First-principles data

With r²SCAN+rVV10, we obtain for ZrCp(NMe2)3 adsorbed on bare monoclinic ZrO2(-111) (coverage 0.75 × 10¹⁴ cm⁻², molecular state) a minimum N-Zr distance between adsorbate N and surface Zr of 2.40 Å, a minimum Zr-O distance between adsorbate Zr and surface O of 2.13 Å, a maximum change in Zr–N bond length upon adsorption of 0.262 Å, a maximum change in Zr–C bond length upon adsorption of 0.093 Å and a maximum change in C–N bond length upon adsorption of 0.028 Å.

With RPBE, we obtain for NH3 adsorbed on bare ZrN(100) (coverage 0.73 per nm², intact) (remark: the program warned about an electronic state) a minimum N-Zr distance between adsorbate N and surface Zr of 2.53 Å.